First-principles data

We ran r2SCAN+rVV10 on Nb2CaSrO6 in I-42m, no. 121 and found that its density of states N(E) averaged over approximately EF ± 0.2 eV is 0.281 states/eV per atom.
When Ni5Mn4 in I4/mmm, no. 139 (-1.5% (001) biaxial strain) is calculated with DFT (PBEsol) (remark: not the ground state), the density of states N(E) averaged over approximately EF ± 0.2 eV is 0.949 states/eV per atom, the near-EF spin polarization is 60.62 %, the largest local magnetic moment (spin contribution) is 2.802 μB, the strain-induced change in total energy is 4.189 meV per atom and the avg. in-plane stress (+ = tension) is -4.174 GPa.
We ran WC on MgRuIrSn in F-43m and found that its density of states N(E) averaged over approximately EF ± 0.2 eV is 0.380 states/eV per atom and its mean magnitude of the group velocity on the Fermi surface is 6.819 10⁵ m/s.
We ran rev-vdW-DF2 on Pb2Rh3Ba in P6/mmm, no. 191 (in the unit cell of BaRh3Sn2) and found that its density of states N(E) averaged over approximately EF ± 0.2 eV is 0.372 states/eV per atom.
We ran DFT (LDA) on CoRu4Hf5 in P4/mmm, no. 123 and found that its density of states N(E) averaged over approximately EF ± 0.2 eV is 0.422 states/eV per atom.
When Sn6GeSi3 in R3m, no. 160 (+1.5% (0001) biaxial strain) is calculated with DFT (PBEsol) (remark: doubtful: the k-mesh, or the interpolation on it, may be too coarse), the density of states N(E) averaged over approximately EF ± 0.2 eV is 0.113 states/eV per atom.
When La4PTe2S in P2/m, no. 10 is calculated with BEEF-vdW, the density of states N(E) averaged over approximately EF ± 0.2 eV is 0.505 states/eV per atom.
When RbHgBr3 in Pm-3m is calculated with LAK, the density of states N(E) averaged over approximately EF ± 0.2 eV is 0.143 states/eV per atom.
When TiSnPtSe6 in P3m1 (+2% uniaxial strain along [1-100], other dimensions held) is calculated with r2SCAN+rVV10, the density of states N(E) averaged over approximately EF ± 0.2 eV is 0.154 states/eV per atom.
We ran r2SCAN+rVV10 on CoFePCl in Pmm2, no. 25 and found that its density of states N(E) averaged over approximately EF ± 0.2 eV is 0.616 states/eV per atom and its mean magnitude of the group velocity on the Fermi surface is 2.449 10⁵ m/s.
When La2Rh2PdSn3 in Amm2 (-1% biaxial strain in the (001) plane) is calculated with DFT (PBEsol), the density of states N(E) averaged over approximately EF ± 0.2 eV is 0.633 states/eV per atom, the strain-induced change in total energy is 1.812 meV per atom and the avg. in-plane stress (+ = tension) is -1.222 GPa.
When Zn3IrHf4 in Pmmm, no. 47 is calculated with HISS, the density of states N(E) averaged over approximately EF ± 0.2 eV is 0.408 states/eV per atom, the Hill-averaged shear modulus GH is 60.41 GPa, the E_VRH is 158.9 GPa, the Poisson's ratio νH in the Hill approximation is 0.315, the longitudinal wave velocity of the polycrystalline aggregate is 4.159 km/s and the transverse wave speed cT in a polycrystalline solid is 2.161 km/s.